DFT results

## CsCl-type rhodium aluminide, biaxially strained by +1% in the (111) plane
HSE06 results
D(E) averaged from about 0.2 eV below to about 0.2 eV above E_F: 0.177 states/eV per atom
⟨v_F⟩: 7.834 10⁵ m/s
energy relative to the unstrained structure: 3.273 meV atom⁻¹
mean in-plane stress σ_∥ (positive = tensile): 4.030 GPa

## CoNb5 (space group P2/m)
HSE12s results
remark: doubtful: the cell isn't fully relaxed
D(E) averaged from about 0.4 eV below to about 0.4 eV above E_F: 0.757 states/eV per atom

## MoWTa2P4 (space group Amm2)
PET-OMat-S (machine-learned potential) results
formation energy per atom: -0.7 eV/atom

## LiICl2 (space group P6_3/mmc)
optB88-vdW results
electron effective mass: 0.53 m_0

## GaScZnSe2STe (space group P1)
PBEsol results
v_t (polycrystal): 1.504 km s⁻¹
θ_D from elastic constants: 169.0 K

## ZrSc3 (space group P4/mmm)
PBEsol results
remark: doubtful
ρ_0λ along c: 11.38 10⁻¹⁶ Ω m²

## GaRu2Hf (space group P4/mmm)
HSE06 results
computed bandgap energy: 0.0 eV

## Fe2YGeSi (space group I4mm), biaxially strained by -0.75% in the (001) plane
r²SCAN results
remark: doubtful: it relaxed to a cell whose proportions differ from the given one's by over 8%
total magnetic moment per atom: 1.0 μB per atom

## MnLa2O4 (space group I4/mmm), P = 16 GPa
HSE12 results
computed bandgap energy: 3.1 eV

## Zn5S2Se3 (space group Imm2), +2.4% axial strain along [010] at fixed cross-section
r²SCAN results
energy relative to the unstrained structure: 4.534 meV atom⁻¹
σ (uniaxial, tension positive): 2.771 GPa

## Ga4BiSb3 (space group I4mm)
rVV10 results
lowest zone-center optical phonon frequency (negative if imaginary): 41.91 cm-1

## AuBSe2 (space group I-42d)
MACE-MPA-0 (machine-learned potential) results
formation energy per atom: 0.1 eV/atom

## InAgCa2 (space group P4/mmm)
HSE06 results
remark: doubtful: the k-mesh, or the interpolation on it, may be too coarse; without LO-TO splitting
highest-frequency Γ mode without LO–TO splitting: 177 cm-1

## RbKCsRhH6 (space group P3m1)
PBEsol results
V/N: 22 Å³ per atom

## AgAl3As2Te2 (space group P-4m2)
r2SCAN+D3(BJ) results
remark: doubtful: it includes the strain energy of another functional's geometry
formation energy per atom: -0.5 eV/atom

## Pt5Ag (space group C2/m)
r2SCAN+SOC results
V/N: 16 Å³ per atom

## CaB2SiO6 (space group R-3), biaxially strained by -1% in the (11-20) plane
PBEsol results
remark: without LO-TO splitting
highest-frequency Γ mode without LO–TO splitting: 1261 cm-1

## Sb4GaNAs4 (space group I-4), fixed In4GaNAs4 cell
PBEsol results
remark: without LO-TO splitting
highest-frequency Γ mode without LO–TO splitting: 340 cm-1

## ZnCu2V (space group P4/mmm)
PBEsol+SOC results
D(E) averaged from about 0.2 eV below to about 0.2 eV above E_F: 0.711 states/eV per atom

## CoIrRuTa (space group Pmmm)
PBEsol results
lowest zone-center optical phonon frequency (negative if imaginary): 125.1 cm-1
electron-phonon coupling constant λ: 0.370
electron mean free path at 300 K: 7.368 nm

## GaBAl4N6 (space group Cm)
vdW-DF3-opt2 results
V/N: 10 Å³ per atom

## Au2SrBa4S7O (space group Cm), biaxially strained by +3% in the (100) plane
PET-MAD-S 1.6 (machine-learned potential) results
remark: without LO-TO splitting
highest-frequency Γ mode without LO–TO splitting: 492 cm-1

## PdLiNaF6 (space group P312)
SevenNet-0 (machine-learned potential) results
formation energy per atom: -2.0 eV/atom

## CuAg2Mo (space group I4/mmm)
MACE-MPA-0 (machine-learned potential) results
elastic stiffness constant C44: 62.62 GPa
Poisson's ratio (Voigt–Reuss–Hill average): 0.367
polycrystalline P-wave velocity: 4.332 km s⁻¹
v_t (polycrystal): 1.987 km s⁻¹
θ_D from elastic constants: 264.1 K